crystal; space group; system; functional; change in volume [%]
nordenskiöldine (CaB2SnO6); -; under an applied pressure of 4 GPa; DFT-PBE; -3.348
ZrTa6C7; No. 166; under an applied pressure of 16 GPa; DFT-PBEsol; -4.361